[harmonic transition-state theory on rev-vdW-DF2] CCCCC* → CCCC* + C* on Al-terminated Al3Ti(110) (remark: this method missed its lab check on barriers): log10 of the forward rate constant in s⁻¹ at 200 °C = 2.0, log10 of the forward rate constant in s⁻¹ at 300 °C = 3.9, log10 of the forward rate constant in s⁻¹ at 400 °C = 5.3, log10 of the reverse reaction rate per site in s⁻¹ at unit coverages and 300 °C = 9.9
[harmonic transition-state theory on RPBE//rev-vdW-DF2] the reaction cyclo[CH2CH2CH2CH2CH]* → cyclo[CH2CH2CH2CHCH]* + H* on Al-terminated Al3Ta(110): log10 of the forward rate constant in s⁻¹ at 200 °C = 3.2, log10 of the forward rate constant in s⁻¹ at 300 °C = 5.0, log10 of the forward rate constant in s⁻¹ at 400 °C = 6.2, log10 of the reverse reaction rate per site in s⁻¹ at unit coverages and 300 °C = 11.3
[harmonic transition-state theory on optB88-vdW//rev-vdW-DF2] decomposition of surface-bound CH2CH to surface-bound CH2C and hydrogen adatom on Mo(321) (remark: the same calculation in rev-vdW-DF2 missed its lab check on barriers): log10 of the forward rate constant in s⁻¹ at 200 °C = 10.0, log10 of the forward rate constant in s⁻¹ at 300 °C = 10.6, log10 of the forward rate constant in s⁻¹ at 400 °C = 11.0, log10 of the reverse reaction rate per site in s⁻¹ at unit coverages and 300 °C = 4.9
[harmonic transition-state theory on r2SCAN+rVV10//rev-vdW-DF2] transfer of CH2CCH2 from adsorbed Ru(CH2CCH2) to the Ru(0001) surface, leaving a Ru adatom (remark: the same calculation in rev-vdW-DF2 missed its lab check on barriers): log10 of the forward rate constant in s⁻¹ at 200 °C = 9.5, log10 of the forward rate constant in s⁻¹ at 300 °C = 10.2, log10 of the forward rate constant in s⁻¹ at 400 °C = 10.7, log10 of the reverse reaction rate per site in s⁻¹ at unit coverages and 300 °C = 9.6
[harmonic transition-state theory on optB88-vdW//rev-vdW-DF2] reaction Zr(Cp)* + H* → Zr* + CpH* on Si-terminated ZrSi2(021) (axes c < a < b) (remark: the same calculation in rev-vdW-DF2 missed its lab check on barriers; only an estimate, as no saddle converged): 200 °C forward rate constant per site at unit coverages, log10(k/s⁻¹) = -24.7, 300 °C forward rate constant per site at unit coverages, log10(k/s⁻¹) = -18.2, 400 °C forward rate constant per site at unit coverages, log10(k/s⁻¹) = -13.5, log10 of the reverse reaction rate per site in s⁻¹ at unit coverages and 300 °C = 0.9
[harmonic transition-state theory on RPBE//rev-vdW-DF2] reaction Ti(Cp)* → Ti(cyclo[CCHCHCHCH])* + H* on Si-terminated C49-TiSi2(021) (axes a < c < b): log10 of the forward rate constant in s⁻¹ at 200 °C = -10.0, log10 of the forward rate constant in s⁻¹ at 300 °C = -6.1, log10 of the forward rate constant in s⁻¹ at 400 °C = -3.3, log10 of the reverse reaction rate per site in s⁻¹ at unit coverages and 300 °C = -0.1
[harmonic transition-state theory on r2SCAN+rVV10//rev-vdW-DF2] the reaction IrCl(CO)2* → IrCl(CO)* + CO* on Si-terminated IrSi(011) (axes b < a < c) (remark: the same calculation in rev-vdW-DF2 missed its lab check on barriers): log10 of the forward rate constant in s⁻¹ at 200 °C = 4.7, log10 of the forward rate constant in s⁻¹ at 300 °C = 5.9, log10 of the forward rate constant in s⁻¹ at 400 °C = 6.9, log10 of the reverse reaction rate per site in s⁻¹ at unit coverages and 300 °C = 8.4
[harmonic transition-state theory on optB88-vdW//rev-vdW-DF2] decomposition of surface-bound CHCHCHCHCH to surface-bound CHCHCHCHC and hydrogen adatom on Ir(111) (remark: the same calculation in rev-vdW-DF2 missed its lab check on barriers): log10 of the forward rate constant in s⁻¹ at 200 °C = 9.5, log10 of the forward rate constant in s⁻¹ at 300 °C = 10.2, log10 of the forward rate constant in s⁻¹ at 400 °C = 10.6, log10 of the reverse reaction rate per site in s⁻¹ at unit coverages and 300 °C = 7.3